{"compound": "baddeleyite-type hafnium oxide", "system": "point defect Cd_Hf, net spin 0 μB at charge 0 and 1 μB at charge -1", "method": "r²SCAN", "remark": "one charge is never the lowest (negative U); one vibration describes it poorly; the host also self-traps holes; from an extrapolated curve; such barriers missed their lab check, and real ones can be far lower", "hole capture barrier E_b (classical, CCD, initial charge state q = -1) [eV]": 0.43}
{"compound": "β-silicon nitride", "system": "O_i-H_i complex, net spin 1 μB at charge 0 and 0 μB at charge -1, in a metastable form at charge -1", "method": "DD-r2SCAN", "remark": "one charge is never the lowest (negative U); from an extrapolated curve; such barriers missed their lab check, and real ones can be far lower", "hole capture barrier E_b (classical, CCD, initial charge state q = -1) [eV]": 0.19}
{"compound": "β-Ga2O3", "space_group": "C2/m", "system": "interstitial C, net spin 0 μB at charge +4 and 1 μB at charge +3", "method": "HISS", "remark": "one charge is never the lowest (negative U); the host also self-traps holes; such barriers missed their lab check, and real ones can be far lower", "hole capture barrier E_b (classical, CCD, initial charge state q = +3) [eV]": 0.11}
{"compound": "4H-silicon carbide", "system": "point defect Mo_Si, on the quasi-cubic site of Si, net spin 2 μB at charge 0 and 3 μB at charge -1", "method": "HSE", "remark": "the spin is unsure; such barriers missed their lab check, and real ones can be far lower", "E_b,n (classical, CC diagram, q = 0 before capture) [eV]": 0.04, "ΔE_b for e⁻ capture (Marcus), initial charge state 0 [eV]": 0.04}
{"compound": "α-quartz silica", "space_group": "P3221, No. 154", "system": "H_i-F_i complex, net spin 1 μB at charge -1 and 0 μB at charge -2", "method": "r²SCAN", "remark": "one charge is never the lowest (negative U); the pair isn't bound at some charges; such barriers missed their lab check, and real ones can be far lower", "E_b,n (classical, CC diagram, q = -1 before capture) [eV]": 0.00, "ΔE_b for e⁻ capture (Marcus), initial charge state -1 [eV]": 0.00, "Marcus barrier height for hole trapping at the defect with charge -2 [eV]": 0.67}
{"compound": "gallium nitride", "system": "point defect K_Ga, net spin 0 μB at charge +2 and 1 μB at charge +1", "method": "r²SCAN", "remark": "the spin is unsure; may be a broken-symmetry spin state; one charge would lose its carrier to a band; such barriers missed their lab check, and real ones can be far lower", "hole capture barrier E_b (classical, CCD, initial charge state q = +1) [eV]": 0.19}